Simulation summary

compound & space group & case & functional & result \\
\hline
Y5Gd3O12 & P1, #1 & - & r2SCAN & cell volume per atom 15.2 Å³/atom \\
ordered CdIn0.5Ga0.5GeN3 & Pna2_1, #33 & - & r2SCAN & shallow-donor binding energy in the hydrogenic effective-mass approximation 15.3 meV; hydrogenic donor radius 41.1 Å; effective static dielectric constant seen by a point charge 11.4 \\
FePtP6 & P2/c & - & HSE06 & computed electronic band gap 0.58 eV \\
Ta15C14 & Immm, #71 & - & r2SCAN & modulus of rigidity (G) 209 GPa; tensile modulus 515 GPa \\
ZrHf2C2N & P6_3/mmc, #194 & - & r2SCAN & modulus of rigidity (G) 189 GPa; tensile modulus 453 GPa \\
Ni12TaSi3 & Im-3m, #229 & carbon at an interstitial site & r2SCAN & interstitial carbon binding energy -1.98 eV; effective volume of one added carbon atom 9.0 Å^3; change in the cell's net magnetic moment due to a single carbon interstitial 0.00 μB \\
TaTlF8 & P-1, #2 & - & r²SCAN+rVV10 & ΔHf -2.90 eV atom⁻¹ \\
Nb5Ti14O4N17 & P3m1, #156 & - & r2SCAN & crystallographic density Dx 5.87 g/cm^3; energy relative to competing phases 70 meV/atom; cohesive energy Ec 6.69 eV atom⁻¹; N(EF) 0.39 per eV per atom \\